Computed values

* LaAuGa₃ in I-4m2, #119: r2SCAN permittivity at 633 nm (ε1) 3.0, permittivity at 633 nm (ε2) 31
* Mg₅Au₃Zn in P6₃/mcm, #193: r2SCAN permittivity at 633 nm (ε1) -25, permittivity at 633 nm (ε2) 14